compound; symmetry; system; functional; total magnetic moment per atom [μB per atom]
Tl2LiMnH6; P-3m1, No. 164; under an applied pressure of 2 GPa; r²SCAN; 0.20